Simulation summary

Crystal  Symmetry  Method  Net magnetic moment [μB/atom]
Fe2NiPd  P4/mmm  r²SCAN  1.8
GaAlN2  P3m1, No. 156  B3LYP  0.0